First-principles data

## Sn$_{4}$P$_{4}$IBr$_{3}$ (No. 1)
GGA-PBEsol results
remark: doubtful
hole mass (harmonic mean over directions): 0.357 m_e

## iridarsenite (IrAs$_{2}$) (No. 14), (010)-oriented surface, 12.2 Å slab
GGA-PBE results
remark: doubtful: it includes the strain energy of another functional's geometry
surface energy: 1.42 J/m2

## diamond cubic Si (111) surface, H-passivated thin film, t = 12.6 Å
HSEsol results
electron affinity: 3.65 eV

## B$_{2}$NP (No. 160), neutral antisite B on the P sublattice (B$_{\mathrm{P}}$), 28-site supercell
GGA-PBEsol results
computed gap between filled and empty levels: 0.000 eV